Q: What does DFT-PBEsol give for the (100) surface of In3P2Sb in I-4m2 (6.5 Å film)?
A: The surface energy per unit area is 0.61 J/m2.

Task: estimate the vdW-DF-cx result for a neutral N vacancy (site 2 of 2) in Hf4N3 in I4/mmm (35-atom cell, Hf-rich) (remark: doubtful: it includes the strain energy of another functional's geometry).
Answer: energy of formation 0.22 eV

Q: What does DFT-PBE give for AsLi₈O₁₂SbV₂ in C2 (remark: not the ground state)?
A: The largest atomic spin magnetic moment is 1.375 μ_B.

Q: What does DFT (LDA) give for the (100) facet of barium cobalt nickel arsenide BaCoNiAs₂ in I4̄m2 (4.0 Å thick film) (remark: doubtful: it includes the strain energy of another functional's geometry)?
A: The surface energy per unit area is 1.13 J/m2.

Task: estimate the SevenNet-l3i5+D3(BJ) (machine-learned potential) result for a Ge atom occupying an As lattice site (next to 4 Ga) in AsGaInP in R3m (1/8 substitution).
Answer: substitutional energy 0.79 eV

Q: What does r2SCAN+rVV10 give for the scandium bismuth iron oxide ScBi₂FeO₆ in R3 (remark: not the ground state)?
A: The total magnetic moment per atom is 0.50 μB per atom.

Q: What does DFT (LDA) give for L10 CuNi (remark: doubtful)?
A: The atomic volume is 10.4 A^3/atom.

Q: What does DFT-PBEsol give for the AlCScTe(112̄0) surface in R3m (7.6 Å thick film)?
A: The avg. NN distance rNN is 2.112 Å, the film thickness (nucleus to nucleus) is 6.797 Å and the shortest interatomic distance is 1.847 Å.